Co3Ni2Ir3 (space group C2/m) by r²SCAN -> stiffness coefficient c<sub>46</sub> -39.6 GPa
NiNbSi (space group Pnma) by r²SCAN -> Fermi-level density of states 0.61 per eV per atom